- Ba2CdTe3 (space group Pnma): DFT-HSE06 calculated electronic band gap 2.16 eV
- RbZn2AsTe (space group P4/mmm): DFT-HSE06 calculated electronic band gap 1.63 eV
- Li2CeBr2Cl4 (space group C2/m): r²SCAN+rVV10 calculated electronic band gap 1.15 eV
- CsLaW2O8 (space group I-4): DD-r²SCANH with spin-orbit coupling calculated electronic band gap 6.52 eV
- BaHBr (space group P4/nmm): DFT-HSE06 calculated electronic band gap 4.19 eV
- ZnSnS2 (space group P3m1): DFT-HSE06 calculated electronic band gap 1.41 eV
- monoclinic LaTaO4 (space group P21/c): an optimally tuned hybrid with spin-orbit coupling calculated electronic band gap 5.55 eV
- ordered TlBr0.5Cl0.5 (space group Fm-3m): DFT-HSE06 calculated electronic band gap 2.52 eV